DFT results

According to PET-MAD-S 1.6 (machine-learned potential), spinel CdIn2O4 (biaxial ε∥ = -0.75%, (001) plane) has an E_strained − E_unstrained of 0.665 meV/atom and a mean biaxial stress (tension positive) of -0.999 GPa.
According to revPBE, α-GeTe (R3m) (-1.5% biaxial strain in the (0001) plane) has an E_strained − E_unstrained of 4.653 meV/atom and a mean biaxial stress (tension positive) of -1.235 GPa.